Simulation summary

r2SCAN meta-GGA predicts that AuGaSe2 (space group I-42m) has an average high-frequency dielectric constant of 7.049 and a polarization-averaged long-wavelength refractive index of 2.655. TPSSh predicts that beta-Si3N4 (space group P63/m) has a calculated band gap of 5.31 eV. In the lab, Si3N4 (amorphous) shows a band gap of 5.0 eV (approximate value). PET-MAD-S 1.6 (machine-learned potential) predicts that W4Nb3Mo (space group Cm) (+1.5% biaxial strain in the (001) plane) (remark: without LO-TO splitting) has a highest phonon wavenumber at q = 0 (without LO–TO splitting) of 223 cm⁻¹. PET-OMat-S (machine-learned potential) predicts that K6H4IBr (space group C2/m) has a softest optical mode frequency at q = 0 (negative if unstable) of 43.44 cm⁻¹. DFT (PBEsol) predicts that SrAgPt2Sn (space group I-4m2) has an elastic stiffness constant C33 of 163.2 GPa, an elastic stiffness constant C44 of 24.81 GPa, a Drude plasma energy ħω_p averaged over directions of 5.051 eV, a basal-plane Drude plasma energy ħω_p of 5.104 eV, a Drude plasma frequency for light polarized along c of 4.943 eV and an orientation-averaged ρλ product of 13.99 10⁻¹⁶ Ω m². MACE-MPA-0 (machine-learned potential) predicts that NaZr2BiTe2 (space group R-3m) has a softest optical mode frequency at q = 0 (negative if unstable) of 66.89 cm⁻¹. DFT (PBEsol) gives AgAlSiO4 (space group I-4) (remark: without LO-TO splitting) a highest phonon wavenumber at q = 0 (without LO–TO splitting) of 944 cm⁻¹. SOGGA predicts that CuSi2P3 (space group Imm2) (at 9 GPa) has a cell volume per atom of 16.3 Å³ per atom. HSE06 hybrid DFT predicts that MoPt (space group P-6m2) has a mean density of states in a window of roughly ±0.2 eV centred on E_F of 0.611 states/eV per atom and a ⟨v_F⟩ of 6.670 10⁵ m/s. M06-2X predicts that CdAlPSe (space group R3m) (on the lattice of CdAlAsSe) has a calculated minimum direct band gap of 4.271 eV. vdW-DF predicts that LaIr2Ga2 (space group I4/mmm) has a calculated band gap of 0.00 eV. DFT-LDA gives Zn4S2SeTe (space group C2/m) a mean density of states in a window of roughly ±0.2 eV centred on E_F of 0.191 states/eV per atom.